DFT results

When the reaction Hf(NMe2)4 → Hf(NMe2)3* + NMe2* (Hf(NMe2)4 = tetrakis(dimethylamido)hafnium) on amorphous HfO2 with 6.7 F per nm² (1.19 nm² cell) is calculated with ωB97M-V//r2SCAN+rVV10 (remark: r2SCAN+rVV10 missed its lab check on barriers; a lower path may exist; one patch of a glass that a learned potential made; the saddle may be that of another motion; the slab has a lower form), the activation barrier relative to the adsorbed state is 1.50 eV and the apparent activation energy relative to the separated reactants is -1.54 eV.
We ran r2SCAN+rVV10 on the reaction [C7H8N]* + MoCl5 → Cl* + [C7H8N]MoCl4 at a full inhibitor layer of p-toluidine (bound by toluidine → C7H8N* + ½ H2; 5.6 per nm²) on bare TiN(100) slab (surface cell area 1.78 nm²) (remark: not checked against measurements; from a constrained structure, not a true saddle; the adsorbed precursor is ionized, so this holds only at about one per cell) and found that its activation barrier relative to the adsorbed state is 8.02 eV.
When the reaction O-H* + MoCl5 → O-MoCl4* + HCl at a full inhibitor layer of phenol (bound by phenol + OH* → C6H5O* + H2O; 4.1 per nm²), less one molecule per cell, on amorphous SiO2 with 4.1 OH per nm² (1.45 nm² cell) is calculated with HSE06-D3(BJ)//r2SCAN+rVV10 (remark: not checked against measurements; one patch of a glass that a learned potential made; the slab has a lower form), the apparent activation energy relative to the separated reactants is 1.69 eV, the activation barrier relative to the adsorbed state is 2.50 eV, the ETS(inhibited) − ETS(uninhibited), each at its best site is 2.20 eV, the adsorbed-product state energy with respect to the isolated reactants is 1.29 eV and the overall reaction energy, separated reactants to separated products is 1.03 eV.